{"formula": "trigonal Ba5Sb4O15", "sg": "P-3m1, trigonal", "xc": "PET-MAD-S 1.6+D3(BJ) (machine-learned potential)", "elastic stiffness constant C44 [GPa]": 53.51, "Poisson's ratio (Voigt–Reuss–Hill average)": 0.275, "polycrystalline longitudinal elastic wave velocity vl [km/s]": 5.428, "transverse sound velocity vt of the polycrystalline aggregate [km/s]": 3.024, "θD from the mean sound velocity [K]": 413.4}
{"formula": "tetragonal Nb5TaSn2", "sg": "P-4m2, tetragonal", "xc": "PET-OMAD-S (machine-learned potential)", "elastic stiffness constant C44 [GPa]": 41.20, "Poisson's ratio (Voigt–Reuss–Hill average)": 0.351, "polycrystalline longitudinal elastic wave velocity vl [km/s]": 4.744, "transverse sound velocity vt of the polycrystalline aggregate [km/s]": 2.271, "θD from the mean sound velocity [K]": 289.2}
{"formula": "tetragonal TaVIr2", "sg": "I-4m2, tetragonal", "xc": "PET-OMat-S (machine-learned potential)", "elastic stiffness constant C44 [GPa]": 121.4, "Poisson's ratio (Voigt–Reuss–Hill average)": 0.331, "polycrystalline longitudinal elastic wave velocity vl [km/s]": 4.824, "transverse sound velocity vt of the polycrystalline aggregate [km/s]": 2.426, "θD from the mean sound velocity [K]": 327.4}
{"formula": "Sr2Pb", "sg": "Fm-3m", "xc": "LDA", "elastic stiffness constant C44 [GPa]": 13.91, "Poisson's ratio (Voigt–Reuss–Hill average)": 0.257, "polycrystalline longitudinal elastic wave velocity vl [km/s]": 3.087, "transverse sound velocity vt of the polycrystalline aggregate [km/s]": 1.765, "θD from the mean sound velocity [K]": 170.0}